crystal & symmetry & functional & result \\
\hline
SrNi4Al8 & I4/mmm & DFT-r2SCAN & interband ε2 (3 eV) 20; interband ε2 (5 eV) 9.6 \\
Co2Al2Ge & P-3m1 & DFT-r2SCAN & interband ε2 (0.5 eV) 37; interband ε2 (0.75 eV) 21; interband ε2 (1 eV) 10; interband ε2 (1.25 eV) 15; interband ε2 (1.5 eV) 15; interband ε2 (2 eV) 13 \\